Simulation summary

| Compound | Space group | Case | Method | Remark | Result |
|---|---|---|---|---|---|
| orthorhombic Ag2SO4 | Fddd | (010) surface, 11.3 Å film | PBEsol | - | ionization potential 6.13 eV |
| ordered Ga0.8Al0.2As(010) surface | Cm, no. 8 | 6.1-Å-thick slab | vdW-DF | doubtful: it includes the strain energy of another functional's geometry | surface energy γ 0.66 J/m^2 |
| low quartz (silica) | - | neutral vacant silicon site, 27-atom simulation cell | LDA | - | largest atomic spin magnetic moment 0.748 Bohr magnetons |
| cristobalite-type boron phosphate | - | tin-on-phosphorus substitution, 1 in every 5 substituted | SevenNet-0 (machine-learned potential) | - | substitution energy 5.32 eV |
| GeGaSbTe4 | R3m | sheet, 2 layers | rev-vdW-DF2 | doubtful | work function Φ 5.18 eV |
| Co3Al2GeO8 | Imm2 | neutral Co vacancy (4-fold site), 28-atom cell | r2SCAN | - | density of states within about 0.4 eV of the Fermi energy 0.276 states/eV per atom; spin polarization near the Fermi level 19.75 %; total spin moment m_s of the cell 8.216 Bohr magnetons; largest atomic spin magnetic moment 2.575 Bohr magnetons |
| CdCuGe | Ima2, no. 46 | - | PBE | - | density of states within about 0.4 eV of the Fermi energy 0.343 states/eV per atom |
| SrCd2P2 | - | (0001)-oriented film, ≈15-Å-thick layer with the outermost Cd substituted by Zn, indices in the ordered crystal's lattice basis | PBE | - | EA 4.45 eV |